Calculated properties

Within DFT (r2SCAN), Ir$_2$Rh(001) surface [I4$_1$/amd] (film thickness 5.7 Å) is found to have an average nearest-neighbor distance of 2.639 Å, a slab thickness between the outermost nuclei of 3.688 Å and a shortest interatomic distance of 2.629 Å.
ordered Ta$_2$Ge$_{0.5}$Si$_{0.5}$(101) surface [P4/mcc] (film thickness 7.9 Å) was studied in DFT (r2SCAN), where its average nearest-neighbor distance equals 2.584 Å, its slab thickness between the outermost nuclei equals 6.652 Å and its shortest interatomic distance equals 2.481 Å.
Within DFT (r2SCAN), IrPdSi$_2$(110) surface [Pmc2$_1$] (film thickness 9.0 Å) is found to have an average nearest-neighbor distance of 2.382 Å, a slab thickness between the outermost nuclei of 7.456 Å and a shortest interatomic distance of 2.343 Å.
Within DFT (r2SCAN), the (110) surface of NiB [I41/amd] (5.2 Å film) is found to have an average nearest-neighbor distance of 1.917 Å, a slab thickness between the outermost nuclei of 4.029 Å and a shortest interatomic distance of 1.750 Å.
The (110) surface of TiRu5Si4 [P4/mmm] (4.2 Å film) was studied in DFT (r2SCAN), where its average nearest-neighbor distance equals 2.459 Å, its slab thickness between the outermost nuclei equals 2.238 Å and its shortest interatomic distance equals 2.442 Å.
AlInMg$_4$Pt$_2$(11$\bar{2}$0) surface [P$\bar{6}$m2] (film thickness 9.0 Å) was studied in DFT (r2SCAN), where its average nearest-neighbor distance equals 2.663 Å, its slab thickness between the outermost nuclei equals 8.191 Å and its shortest interatomic distance equals 2.421 Å.
Within DFT (r2SCAN), the (001) surface of HfTa2Nb2C5 [C2/m] (10.0 Å film) is found to have an average nearest-neighbor distance of 2.107 Å, a slab thickness between the outermost nuclei of 9.095 Å and a shortest interatomic distance of 1.980 Å.
Within DFT (r2SCAN), GaPdSc(001) surface [Pnma] (film thickness 15.0 Å) is found to have an average nearest-neighbor distance of 2.614 Å, a slab thickness between the outermost nuclei of 13.82 Å and a shortest interatomic distance of 2.444 Å.
Within DFT (PBEsol), Fe$_5$Si(10$\bar{1}$0) surface [P$\bar{3}$m1] (film thickness 6.8 Å) is found to have an average nearest-neighbor distance of 2.328 Å, a slab thickness between the outermost nuclei of 5.489 Å and a shortest interatomic distance of 2.287 Å.
Within DFT (PBEsol), a (11$\bar{2}$0)-cut slab of C$_2$TeY$_4$ (slab thickness of about 7 Å, indexed in the ordered cell, Te atoms nearest the surface replaced with Se) is found to have an average nearest-neighbor distance of 2.384 Å, a vertical height h between the lowest and highest atoms of 6.037 Å and a first-neighbor distance from a substitutional site to the film's host atoms of 2.952 Å.
Within DFT (r2SCAN), Au$_3$Mg$_2$Y$_3$Zn(010) surface [Amm2] (film thickness 6.5 Å) is found to have an average nearest-neighbor distance of 2.793 Å, a slab thickness between the outermost nuclei of 4.802 Å and a shortest interatomic distance of 2.712 Å.
Within DFT (r2SCAN), brookite titanium dioxide(010) surface [Pbca] (film thickness 9.2 Å) is found to have an average nearest-neighbor distance of 1.855 Å, a slab thickness between the outermost nuclei of 8.823 Å and a shortest interatomic distance of 1.792 Å.
Within DFT (r2SCAN), a (11$\bar{2}$0)-oriented surface of thallium arsenic selenide (Tl$_3$AsSe$_3$) [R3m] (film thickness 4.9 Å) is found to have an average nearest-neighbor distance of 2.659 Å, a slab thickness between the outermost nuclei of 5.266 Å and a shortest interatomic distance of 2.389 Å.
Within hybrid DFT (HSE06), AsIn$_3$P$_2$(100) surface [Pmn2$_1$] (film thickness 10.5 Å) is found to have an average nearest-neighbor distance of 2.551 Å, a slab thickness between the outermost nuclei of 9.118 Å and a shortest interatomic distance of 2.510 Å.
Within DFT (r2SCAN), AgFeSc$_2$(110) surface [P4/mmm] (film thickness 4.4 Å) (remark: doubtful) is found to have an average nearest-neighbor distance of 2.445 Å, a slab thickness between the outermost nuclei of 2.571 Å and a shortest interatomic distance of 2.299 Å.
The (001) surface of Ca2Pd6Sb [C2/m] (12.1 Å film) was studied in DFT (r2SCAN), where its average nearest-neighbor distance equals 2.664 Å, its slab thickness between the outermost nuclei equals 9.881 Å and its shortest interatomic distance equals 2.555 Å.
Within DFT (r2SCAN), As$_4$BeSn$_2$Zn(100) surface [I$\bar{4}$2m] (film thickness 14.4 Å) is found to have an average nearest-neighbor distance of 2.393 Å, a slab thickness between the outermost nuclei of 13.49 Å and a shortest interatomic distance of 2.266 Å.
Within hybrid DFT (HSE06), Br$_5$In$_2$K$_3$(110) surface [I4/mmm] (film thickness 13.0 Å) is found to have an average nearest-neighbor distance of 3.192 Å, a slab thickness between the outermost nuclei of 10.17 Å and a shortest interatomic distance of 3.030 Å.
O$_6$Sr$_2$TiZr(100) surface [I4/m] (film thickness 5.6 Å) was studied in DFT (r2SCAN), where its average nearest-neighbor distance equals 2.016 Å, its slab thickness between the outermost nuclei equals 4.819 Å and its shortest interatomic distance equals 1.772 Å.
AlIrLiTa(110) surface [F$\bar{4}$3m] (film thickness 10.8 Å) was studied in DFT (r2SCAN), where its average nearest-neighbor distance equals 2.585 Å, its slab thickness between the outermost nuclei equals 11.17 Å and its shortest interatomic distance equals 2.486 Å.
Within DFT (r2SCAN), NiRu$_4$Si$_5$(100) surface [C2/m] (film thickness 17.6 Å) is found to have an average nearest-neighbor distance of 2.397 Å, a slab thickness between the outermost nuclei of 16.23 Å and a shortest interatomic distance of 2.299 Å.
Within hybrid DFT (HSE06), a (110)-oriented surface of potassium hexafluoronickelate(IV) (K$_2$NiF$_6$) [Fm$\bar{3}$m] (film thickness 5.7 Å) is found to have an average nearest-neighbor distance of 1.977 Å, a slab thickness between the outermost nuclei of 5.051 Å and a shortest interatomic distance of 1.758 Å.
Within DFT (r2SCAN), Ga$_3$Hf$_4$V(100) surface [I4/mcm] (film thickness 10.4 Å) is found to have an average nearest-neighbor distance of 2.702 Å, a slab thickness between the outermost nuclei of 9.555 Å and a shortest interatomic distance of 2.583 Å.
MgSSe$_2$Zn$_2$(11$\bar{2}$0) surface [P3m1] (film thickness 8.0 Å) was studied in hybrid DFT (HSE06), where its average nearest-neighbor distance equals 2.380 Å, its slab thickness between the outermost nuclei equals 6.692 Å and its shortest interatomic distance equals 2.285 Å.